DFT results

Within PBE, ordered Sn0.125Si0.875C (R3m) (-0.5% biaxial strain in the (0001) plane) is found to have a computed band gap of 0.32 eV.
Nb5 O12 (C2) (+1.6% biaxial strain in the (100) plane, other dimensions held) was studied in MACE-MPA-0 (machine-learned potential) (remark: doubtful: it relaxed to a cell whose proportions differ from the given one's by over 8%), where its energy relative to the unstrained cell equals 1.895 meV/atom and its mean in-plane stress, positive in tension equals 1.090 GPa.
Mo1 S2 Te2 Ti1 (P-6m2) (+1.5% biaxial strain in the (0001) plane) was studied in r²SCAN+rVV10, where its magnetic moment equals 0.04 μB per atom.
Mg5 O6 Zn1 (P31m) (+1% biaxial strain in the (10-10) plane) was studied in HSE06@PBE, where its computed band gap equals 4.70 eV.
Within PBE, Cd7 S4 Te4 Zn1 (R3m) is found to have a formation energy of -0.48 eV per atom.
Within LDA, ordered Cd0.25Zn0.75Te (P3m1) is found to have a hole mass (harmonic mean over directions) of 0.205 m_e.
Ir3 Si1 (Pm-3m) (on the lattice of Ni3Si) was studied in PET-OMat-S (machine-learned potential), where its lowest optical phonon at the zone centre (negative if imaginary) equals 165.0 cm⁻¹.
Within PBEsol, γ''-iron mononitride (-1.6% uniaxial strain along [110]) is found to have a lowest optical phonon at the zone centre (negative if imaginary) of 648.3 cm⁻¹.
Within LDA, Co1 Mn1 O6 Sr2 (P4/mmm) (-2.4% biaxial strain in the (100) plane, other dimensions held) is found to have a density of states within about 0.2 eV of the Fermi level of 0.670 states/eV per atom, a spin polarisation near the Fermi level of 14.09 %, a largest spin moment on one atom of 2.049 μB, an energy relative to the unstrained cell of 18.35 meV/atom and a mean in-plane stress, positive in tension of -11.78 GPa.
Al1 La2 O6 Y1 (P-6m2) was studied in r2SCAN, where its volume equals 15.2 Å³ per atom.
ordered AlP0.75As0.25 (I-42m) was studied in rSCAN, where its volume equals 21.0 Å³ per atom.
C6 Nb1 Ta5 (Pmmm) (+1.5% biaxial strain in the (001) plane) was studied in PBEsol, where its density of states within about 0.4 eV of the Fermi level equals 0.324 states/eV per atom, its energy relative to the unstrained cell equals 10.31 meV/atom and its mean in-plane stress, positive in tension equals 10.05 GPa.